According to PET-OMAD-S (machine-learned potential), InGaPAs in Pmm2, #25 (3 + 3 superlattice) has a bulk modulus of 64 GPa.

According to PET-MAD-S 1.6+D3(BJ) (machine-learned potential), an atomically thin sheet of InGaSSe (two layers, turned 180°, S over Ga) has a binding energy of the two layers of 0.299 J/m².

According to PBE+D3(BJ), Zn2SeS in P3m1 (4 + 4 superlattice) has a calculated band gap of 1.40 eV.

According to PBEsol, InAlAs<sub>2</sub> in Pmc2<sub>1</sub>, #26 has a volume of 25.3 Å³/atom.

At the revPBE+D3(BJ) level, SnPbGe2P2As2 in Cm (1 + 1 superlattice) shows a calculated band gap of 0.00 eV.

According to LDA, Ge2SeS in Pmc21 has a mean electron mass of 0.24 m_e.

At the PET-OMat-S (machine-learned potential) level, K2TeCl6 in Fm-3m shows an energy of formation of -1.44 eV/atom.

According to PBEsol, V<sub>3</sub>Mn<sub>3</sub>SnPb in P-6m2, #187 (1 + 1 superlattice) has a density of states within about 0.4 eV of the Fermi level of 0.874 states/eV per atom, a spin polarisation near the Fermi level of 20.54 % and a largest spin moment on one atom of 1.286 μB.

According to r2SCAN, Rh<sub>2</sub>SiGe in Pmc2<sub>1</sub>, #26 (3 + 3 superlattice) has an energy of formation of -0.71 eV/atom.

At the PBEsol level, Ta<sub>2</sub>Zr<sub>2</sub>Si<sub>3</sub>Ge in Pm, #6 shows an energy of formation of -0.44 eV/atom.

At the LDA level, an atomically thin sheet of SnTe<sub>2</sub> (two layers, parallel, Te over Te) (remark: doubtful) shows a density of states within about 0.2 eV of the Fermi level of 0.521 states/eV per atom.

According to r2SCAN, BaCaZrNbO6 in Cm (1 + 1 superlattice) (remark: doubtful) has a density of states within about 0.4 eV of the Fermi level of 0.211 states/eV per atom.